First-principles data

- amorphous mixed oxide of indium, gallium and zinc in the atomic proportions 1:1:4, Zn atom (bonded to 4 O; 3.56 Å from the defect) at an O vacancy holding one H (charge -1; as H on metal; the missing O was bonded to 4 Zn; nearest metals Zn at 1.1 Å, Zn at 1.6 Å, Zn at 2.2 Å, Zn at 3.2 Å and Zn at 3.3 Å): DFT (r2SCAN) (remark: not checked against measurements; a learned potential made the glass; metals trap two of the electrons, and in HSE06 such forms are almost never as stable as charge +1; includes a lasting rearrangement of the glass; without the cell's charged background, about 0.2 eV higher per unit of positive charge; with the core hole its sign may differ) initial-state contribution to the Zn 1s binding energy shift from the average over Zn atoms in the defect-free film -0.38 eV, initial-state zinc 1s core-electron binding energy minus that of the same atom without the defect -0.04 eV
- amorphous mixed oxide of indium, gallium and zinc in the atomic proportions 3:1:2, Zn atom (neighbours O at 1.87, 1.97 and 1.99 Å; H at 1.91 Å; nearest metal In at 3.02 Å; 1.91 Å from the defect) at an O vacancy holding one H (charge +1; as H on metal; the missing O was bonded to 3 In and 1 Zn; nearest metals Zn at 2.0 Å, In at 2.2 Å, In at 2.5 Å, In at 2.5 Å and In at 3.6 Å): DFT (r2SCAN) (remark: not checked against measurements; a learned potential made the glass; without the cell's charged background, about 0.2 eV higher per unit of positive charge; with the core hole its sign may differ) initial-state contribution to the Zn 1s binding energy shift from the average over Zn atoms in the defect-free film 0.74 eV, initial-state zinc 1s core-electron binding energy minus that of the same atom without the defect 0.71 eV